Computed values

A Zn atom (bonded to 4 O; 3.90 Å from the defect) at an O vacancy holding two H (charge +2; as one H on metal and a hydroxyl; the missing O was bonded to 4 Zn; nearest metals Zn at 1.9 Å, Zn at 1.9 Å, Zn at 2.3 Å, Zn at 2.9 Å and Zn at 3.1 Å) in amorphous Ga-Zn-O with Ga:Zn = 1:5 was studied in HSE06 on r2SCAN geometries (remark: such values missed their lab check; a learned potential made the glass), where its zinc-67 quadrupolar coupling C_Q equals -44.4 MHz.
Within HSE06 on r2SCAN geometries, a Zn atom (bonded to 4 O; 3.64 Å from the defect) at interstitial H (charge -1; as H on metal; nearest metals Zn at 1.7 Å, Ga at 1.9 Å, Zn at 2.1 Å, Ga at 2.4 Å and Zn at 2.9 Å) in a-InGaZnO (In:Ga:Zn = 1:3:6) (remark: such values missed their lab check; a learned potential made the glass; usually not the lowest form at this charge) is found to have a zinc-67 quadrupolar coupling C_Q of 29.5 MHz.
Within LAK on r2SCAN geometries, a Zn atom (bonded to 4 O; 3.00 Å from the defect) at interstitial H (charge -1; as H on metal; nearest metals Ga at 1.6 Å, Ga at 2.7 Å, Zn at 3.0 Å, Zn at 3.0 Å and Ga at 3.1 Å) in amorphous Ga-Zn-O with Ga:Zn = 2:1 (remark: such values missed their lab check; a learned potential made the glass; usually not the lowest form at this charge) is found to have a zinc-67 quadrupolar coupling C_Q of 13.5 MHz.
A Zn atom (bonded to 4 O; 2.80 Å from the defect) at interstitial H (charge +1; as a hydroxyl; nearest metals Ga at 2.4 Å, Zn at 2.7 Å, Ga at 2.8 Å, Zn at 2.8 Å and Ga at 3.4 Å) in amorphous Ga-Zn oxide (Ga:Zn = 1:1) was studied in r²SCAN (remark: such values missed their lab check; a learned potential made the glass), where its zinc-67 quadrupolar coupling C_Q equals -14.1 MHz and its EFG asymmetry parameter η equals 0.76.
Within HSE06 on r2SCAN geometries, a Zn atom (bonded to 4 O; 3.88 Å from the defect) at interstitial H (charge +1; as a hydroxyl; nearest metals Zn at 2.4 Å, Zn at 2.4 Å, Zn at 2.5 Å, Zn at 2.5 Å and In at 3.0 Å) in amorphous In-Zn-O with In:Zn = 1:3 (remark: such values missed their lab check; a learned potential made the glass; includes a lasting rearrangement of the glass) is found to have a zinc-67 quadrupolar coupling C_Q of -20.3 MHz.
A Zn atom (bonded to 4 O at 1.89 to 2.11 Å) in amorphous InGaZnO4 quenched at 3 K/ps (quenched sample no. 6, free of defects) was studied in HSE06 on r2SCAN geometries (remark: such values missed their lab check; a learned potential made the glass; the sign means little, as η is near 1), where its zinc-67 quadrupolar coupling C_Q equals -28.2 MHz.
Within LAK on r2SCAN geometries, a Zn atom (bonded to 4 O; 2.36 Å from the defect) at interstitial H (charge -1; as a hydroxyl; nearest metals Ga at 2.3 Å, Zn at 2.4 Å, In at 2.9 Å, Zn at 3.1 Å and In at 3.3 Å) in a-InGaZnO (In:Ga:Zn = 2:1:2) (remark: such values missed their lab check; a learned potential made the glass; the structure isn't a minimum in HSE06; metals trap two of the electrons, and in HSE06 such forms are almost never as stable as charge +1; includes a lasting rearrangement of the glass; the sign means little, as η is near 1) is found to have a zinc-67 quadrupolar coupling C_Q of -10.2 MHz.
A Zn atom (bonded to 4 O; 3.10 Å from the defect) at interstitial H (charge -1; as a hydroxyl; nearest metals Zn at 2.4 Å, Zn at 2.4 Å, In at 2.6 Å, Zn at 2.7 Å and In at 2.9 Å) in amorphous In-Zn oxide (In:Zn = 1:5) was studied in r²SCAN (remark: such values missed their lab check; a learned potential made the glass; it may ionize in a larger cell; metals trap two of the electrons, and in HSE06 such forms are almost never as stable as charge +1), where its zinc-67 quadrupolar coupling C_Q equals 21.1 MHz and its EFG asymmetry parameter η equals 0.55.
A Zn atom (bonded to 4 O; 3.82 Å from the defect) at an O vacancy (charge 0; the missing O was bonded to 2 Ga and 2 Zn; nearest metals Zn at 1.5 Å, Ga at 1.5 Å, Zn at 2.3 Å, Ga at 2.3 Å and Ga at 3.5 Å) in a-InGaZnO (In:Ga:Zn = 1:3:2) was studied in r²SCAN (remark: such values missed their lab check; a learned potential made the glass), where its zinc-67 quadrupolar coupling C_Q equals 38.3 MHz and its EFG asymmetry parameter η equals 0.57.
Within r²SCAN, a Zn atom (bonded to 4 O; 3.73 Å from the defect) at interstitial H (charge +1; as a hydroxyl; nearest metals Zn at 2.4 Å, In at 2.5 Å, Zn at 2.5 Å, In at 2.9 Å and Zn at 3.1 Å) in amorphous In-Zn-O with In:Zn = 2:1 (remark: such values missed their lab check; a learned potential made the glass) is found to have a zinc-67 quadrupolar coupling C_Q of 16.5 MHz and an EFG asymmetry parameter η of 0.82.
Within r²SCAN, a Zn atom (bonded to 3 O; 3.60 Å from the defect) at interstitial H (charge -1; as a hydroxyl; nearest metals Zn at 2.5 Å, Zn at 2.5 Å, Ga at 2.6 Å, Ga at 2.6 Å and Ga at 2.9 Å) in a-InGaZnO (In:Ga:Zn = 1:2:1) (remark: such values missed their lab check; a learned potential made the glass; metals trap two of the electrons, and in HSE06 such forms are almost never as stable as charge +1; includes a lasting rearrangement of the glass) is found to have a zinc-67 quadrupolar coupling C_Q of 51.5 MHz and an EFG asymmetry parameter η of 0.35.
A Zn atom (bonded to 4 O and 1 H; to 4 O without the defect; 1.67 Å from the defect) at interstitial H (charge -1; as H on metal; nearest metals Zn at 1.6 Å, Zn at 1.7 Å, Ga at 3.0 Å, Ga at 3.1 Å and Zn at 3.6 Å) in a-InGaZnO (In:Ga:Zn = 1:1:4) was studied in r²SCAN (remark: such values missed their lab check; a learned potential made the glass; usually not the lowest form at this charge), where its zinc-67 quadrupolar coupling C_Q equals -15.1 MHz and its EFG asymmetry parameter η equals 0.67.